We ran PBEsol on a neutral Al vacancy (site 3 of 3) in Ga3Al3N5As (space group P3m1) (48-atom cell) and found that its DOS within ~0.4 eV of E<sub>F</sub> is 0.082 states/eV per atom.

When IrNiCu<sub>2</sub>Ag<sub>3</sub> (space group Cm) is calculated with r²SCAN-L, the DOS within ~0.4 eV of E<sub>F</sub> is 0.775 states/eV per atom.

We ran PBEsol on As substituting for O (4-fold site) in In2Si2O7 (space group Fd-3m) (1 in 28) and found that its substitution energy is 8.73 eV.

We ran PBEsol on Na<sub>2</sub>ZnCuF<sub>6</sub> (space group Amm2) and found that its DOS within ~0.4 eV of E<sub>F</sub> is 0.229 states/eV per atom, its electron spin polarization in an energy window around E<sub>F</sub> is -91.54 % and its maximum site-projected spin moment is 0.724 Bohr magnetons.

When Ge-site Se (Se<sub>Ge</sub>) in Bi<sub>2</sub>Ge<sub>3</sub>O<sub>9</sub> (space group P6<sub>3</sub>/m) (1-in-6 replacement) is calculated with TASK, the theoretical largest spacing between adjacent energy levels near the Fermi level is 4.229 eV and the theoretical HOMO-LUMO energy gap ΔE<sub>HL</sub> is 4.229 eV.

When a neutral Cr-on-Ni antisite defect (Cr<sub>Ni</sub>) (next to 4 Cr and 8 Ni) in CrFeNi<sub>6</sub> (space group P4/mmm) (32-atom supercell, elemental reference states) is calculated with r2SCAN (remark: doubtful), the E<sub>form</sub> is 0.04 eV.

We ran PBEsol on hexagonal Ti₄InSiC₂ (11-20) (space group P-6m2) (slab thickness = 4.6 Å) and found that its DOS within ~0.2 eV of E<sub>F</sub> is 0.670 states/eV per atom.

When a neutral As-on-Sb antisite in In6PAs3Sb2 (space group P-4m2) (24-atom cell, from the pure elements) is calculated with PBEsol, the E<sub>form</sub> is -0.32 eV.

We ran vdW-DF2 on W-site Cu (Cu<sub>W</sub>) in scheelite-type BaWO<sub>4</sub> (space group I4<sub>1</sub>/a) (1-in-4 replacement) and found that its total spin moment m<sub>s</sub> of the cell is 1 Bohr magnetons and its maximum site-projected spin moment is 0.356 Bohr magnetons.

We ran r2SCAN on the D023 MgAg<sub>3</sub>(100) surface (4.1 Å slab) and found that its surface energy per unit area is 1.04 J/m2.

When Hf<sub>4</sub>InGaN<sub>2</sub> (space group P-6m2) is calculated with PET-MAD-S 1.6 (machine-learned potential), the E<sub>f</sub> is -1.18 eV atom⁻¹.

When the Nb<sub>2</sub>CrMn(110) surface (space group Fm-3m) (8.6 Å slab) is calculated with PBEsol, the DOS within ~0.2 eV of E<sub>F</sub> is 1.043 states/eV per atom, the electron spin polarization in an energy window around E<sub>F</sub> is -4.22 % and the maximum site-projected spin moment is 1.456 Bohr magnetons.

We ran r2SCAN on In<sub>2</sub>HfSiO<sub>7</sub> (space group Cm) and found that its E<sub>f</sub> is -2.61 eV atom⁻¹.

When IrAl3 (space group P63/mmc) is calculated with LDA (VWN), the DOS within ~0.4 eV of E<sub>F</sub> is 0.229 states/eV per atom.

We ran PET-OMat-S (machine-learned potential) on Ag<sub>5</sub>Cu (space group P4/mmm) and found that its volume per atom is 16.8 A^3/atom.

When Pd<sub>3</sub>PtIn<sub>4</sub> (space group Im-3m) is calculated with PBEsol, the E<sub>f</sub> is -0.50 eV atom⁻¹.

We ran HSE06 on monoclinic BaAgBiS₃ (001) (space group P2₁/m) (slab thickness = 8.8 Å) and found that its surface energy per unit area is 0.33 J/m2.

We ran PET-OMat-S (machine-learned potential) on the W<sub>2</sub>IrPt(110) surface (space group P4/mmm) (7.7 Å slab) and found that its surface energy per unit area is 2.93 J/m2.

We ran PBEsol on ZnAlGaSe<sub>2</sub>S<sub>2</sub> (space group P222) and found that its Debye temperature (elastic) is 316.5 K.

We ran SevenNet-l3i5 (machine-learned potential) on O-site N (N<sub>O</sub>) (next to 2 Cu) in Ba<sub>2</sub>CuO<sub>3</sub> (space group Immm) (1-in-15 replacement) and found that its substitution energy is 3.96 eV.

We ran r²SCAN+SOC on a neutral Sc-on-Y antisite in YScAgIn (space group F-43m) (32-atom cell, from the pure elements) and found that its E<sub>form</sub> is 0.14 eV.

When a (110) surface slab of RhCo (roughly 9 Å in thickness, a {100} face of the cubic parent, outermost cobalt substituted with aluminum) is calculated with PBEsol, the theoretical electronic band gap is 0.00 eV.

We ran r²SCAN+rVV10 on the MgSnGe<sub>2</sub>O<sub>6</sub>(001) surface (space group C2/c) (8.0 Å slab) and found that its ionization potential is 6.47 eV.

We ran r2SCAN on CoSn (space group Pm-3m) and found that its DOS within ~0.4 eV of E<sub>F</sub> is 0.456 states/eV per atom, its electron spin polarization in an energy window around E<sub>F</sub> is -16.52 % and its maximum site-projected spin moment is 1.062 Bohr magnetons.